monoclinic HgBiSb [C2/m]
functional: r2SCAN+rVV10
nearest-neighbour bond length d(Hg–Sb): 2.93 Å
nearest-neighbour bond length d(Bi–Sb): 3.00 Å

orthorhombic Fe2ZnAl [Cmmm]
functional: DFT-r2SCAN
closest Al–Al contact distance: 2.58 Å
closest Fe–Fe contact distance: 2.58 Å
closest Zn–Zn contact distance: 2.58 Å

Ti2NbP [Cmcm]
functional: DFT-r2SCAN
nearest-neighbour bond length d(Ti–P): 2.49 Å
nearest-neighbour bond length d(Nb–P): 2.64 Å

triclinic C16H12O10 [P-1]
functional: r2SCAN+rVV10
nearest-neighbour bond length d(H–O): 0.97 Å
nearest-neighbour bond length d(C–H): 1.08 Å
nearest-neighbour bond length d(C–O): 1.22 Å
closest C–C contact distance: 1.39 Å